orthorhombic AlIn<sub>2</sub>Sb<sub>3</sub> [Imm2, No. 44] / DFT-r2SCAN (remark: doubtful: it includes the strain energy of another functional's geometry) / formation energy referenced to the Cmcm phases of InSb and AlSb: 24.62 meV/atom
orthorhombic ordered Al<sub>0.5</sub>In<sub>0.5</sub>Sb [Amm2, No. 38] / DFT (LDA) (remark: doubtful: it includes the strain energy of another functional's geometry) / formation energy referenced to the Cmcm phases of InSb and AlSb: 32.69 meV/atom